beta-TaNO in P21/c by r2SCAN (remark: doubtful) -> hole conductivity effective mass (directional harmonic mean) 1.235 mₑ
Mn5Al6 in Immm by rev-vdW-DF2 -> total magnetic moment per atom 1.08 μB per atom
AlGaNb2O8 in Cm by r2SCAN (remark: doubtful) -> hole conductivity effective mass (directional harmonic mean) 2.622 mₑ
18R-ZnS by r2SCAN -> median energy of optical excitations 6.833 eV
Pt2Zn4InSi in P-6m2, on the lattice of Pt2Zn4AlSi by HSE06 -> theoretical VBM–CBM gap 0.00 eV
AgCNSe in Pnnm by HSE06 -> theoretical VBM–CBM gap 3.00 eV
Ni2Mn in P-3m1 by PBEsol+SOC (remark: not the ground state) -> near-Fermi-level density of states (DOS, window half-width ≈ 0.2 eV) 1.422 states/eV per atom, largest single-site spin moment (m_max) 2.636 μB, maximum absolute local orbital moment 0.009 μB
Sc3Hf2N4 in R-3m, +0.5% axial strain in the [0001] direction by r2SCAN -> mean ε_trans -0.072 %